First-principles data

crystal & space group & case & functional & result \\
\hline
MgHg3Te4 & Amm2 & on the lattice of CdHg3Te4 & revPBE0 & theoretical smallest direct gap 1.103 eV \\
CaRhNiSi2 & I-4m2 & uniaxial strain ε = +2.4% along [110] & SevenNet-l3i5 (machine-learned potential) & volume 16.4 Å³/atom \\
LuSi & Cmcm & - & optB88-vdW & volume 20.1 Å³/atom \\
Ca4Ta2O9 & P63/m & - & optPBE-vdW & mean electron mass 1.36 m_e \\